Task: estimate the PBEsol result for PdGeTe (P213).
Answer: average DOS within approximately ±0.4 eV of the Fermi level 0.319 states/eV per atom

Q: What does LDA give for a (001) slab of Cr2TeO6 (roughly 9 Å in thickness, outermost O sites occupied by Se)?
A: The average DOS within approximately ±0.2 eV of the Fermi level is 0.478 states/eV per atom, the near-EF spin polarization is 23.81 % and the largest on-site spin moment is 2.540 Bohr magnetons.

Task: estimate the optB88-vdW result for the BaGeAs (11-20) surface (P-6m2) (4.6-Å-thick slab) (remark: doubtful: it includes the strain energy of another functional's geometry).
Answer: surface energy σ 0.50 J m⁻²

Q: What does PET-OMat-S (machine-learned potential) give for a neutral germanium-on-tin antisite in SnSi3CGe3 (Pmm2) (32-atom supercell, referenced to the pure elements)?
A: The defect formation enthalpy ΔHf is -0.50 eV.

Task: estimate the HLE17 result for lanthanum replacing yttrium in Y3InO (P63/mmc) (16.7% La doping).
Answer: average DOS within approximately ±0.4 eV of the Fermi level 1.055 states/eV per atom

Q: What does LDA give for Ti substituting for Si in FeSi (Pm-3m) (1 in 16) (remark: doubtful: the average over energy may be far from the value at the Fermi level itself, and can even change the other way)?
A: The average DOS within approximately ±0.4 eV of the Fermi level is 0.516 states/eV per atom.

Task: estimate the r2SCAN result for the (10-10) surface of MgHf2Pt4Zn (R-3m) (3.9 Å film).
Answer: nearest-neighbor distance averaged over all atoms 2.617 Å, slab thickness between the outermost nuclei 3.439 Å and shortest interatomic distance d_min 2.474 Å

Task: estimate the HSE06 result for the ordered InP0.5As0.5 (010) surface (Pmn21) (17.0-Å-thick slab).
Answer: ionization energy 5.31 eV